DFT results

Within transition-state theory on rev-vdW-DF2//r2SCAN+rVV10, RuO4 adsorbed on a full inhibitor layer of trichloro(propyl)silane (bound by Si(nPr)Cl3 → SiC3H7Cl2* + Cl*; 2.0 per nm²) on clean copper (111) surface (slab cell with a surface area of 1.48 nm²) (remark: not checked against measurements; it binds more strongly between the inhibitors; with estimated vibrations) is found to have an Arrhenius activation energy of molecular desorption at 250 °C of 0.42 eV, a decadic logarithm of the molecular desorption rate constant in s⁻¹ at 150 °C of 10.4, a decadic logarithm of the molecular desorption rate constant in s⁻¹ at 250 °C of 11.4 and a decadic logarithm of the molecular desorption rate constant in s⁻¹ at 350 °C of 12.0.

An O atom (bonded to 1 In and 2 Ga at 1.82 to 2.09 Å) in am-InGaZnO4 (quenched sample no. 2, free of defects) was studied in r2SCAN (remark: such values missed their lab check; a learned potential made the glass), where its ¹⁷O QCC (C_Q) equals 4.93 MHz and its quadrupolar asymmetry equals 0.38.

Within r2SCAN+rVV10, an O atom (bonded to O, and to Si of the surface; one of 2 alike) of intact adsorbed O2 on clean NiSi(010) (Pnma setting, b the shortest axis) (surface coverage 0.89 nm⁻²) (remark: the thin slab distorts; the surface is metastable, as it has a lower form; at best metastable, as a reacted form is lower) is found to have an O–O bond length of 1.49 Å, an oxygen–silicon bond distance to the surface of 1.69 Å and a perpendicular height above the outermost heavy atom of the adsorbate-free substrate of 1.5 Å.

As on Si's site in ZrSiO4 [I41/amd] was studied in DD-RSH-CAM, where its dNN(As–O) at q = +1 equals 1.66 Å, its distance of the As atom from the lattice site, charge +1 equals 0.00 Å, its dNN(As–O) at q = -1 equals 1.79 Å and its distance of the As atom from the lattice site, charge -1 equals 0.38 Å.

Br_Al in Al3Ti(110) (Al termination, depth 1.1 Å) (bromine relaxes away from the ideal site) was studied in rev-vdW-DF2 (remark: this method missed its lab check on pure metals), where its ΔE for host + HBr(g) → host with Br replacing one Al + ½ H2(g) + Al(s) equals 0.44 eV and its E_segr from a like site at 4.0 Å depth to this site (negative if exothermic) equals -1.17 eV.

the gas-phase dissociative electron attachment e⁻ + Hacnac → acnac⁻ + H (parent molecule: 4-methylamino-3-penten-2-one, acnac: the neutral radical of the 4-methylamino-3-penten-2-onato ligand) was studied in r2SCAN-D4//ωB97X-D3(BJ) (remark: not checked against measurements), where its 0 K thermochemical limit for the reaction equals 1.73 eV.

Within rev-vdW-DF2, S substituting for one Ru atom at a depth of 4.2 Å in Ru/Si-terminated RuSi(110) (CsCl structure) is found to have a signed vertical distance of S above the clean slab's top atoms of -3.67 Å, an off-site relaxation distance of sulfur of 0.68 Å, a closest sulfur–silicon contact distance of 2.25 Å, a closest sulfur–ruthenium contact distance of 2.47 Å, a partial charge on S from Bader analysis of -0.86 e and a max. host atom displacement of 0.35 Å.

the gas-phase reaction BMe3(PMe3) → BMe3 + PMe3 was studied in PBE0-D3(BJ), where its reactant B-P distance to the leaving group equals 1.961 Å, its total WMBO to the leaving ligand equals 0.84, its relaxed force constant of the bond that breaks equals 147 N/m, its Bader charge of the leaving ligand in the reactant equals 0.15 e and its De to unrelaxed fragments equals 183 kJ mol⁻¹.